Within r2SCAN+U, Mn3(AsO4)2 (#14) is found to have an elastic stiffness C46 of 4.9 GPa.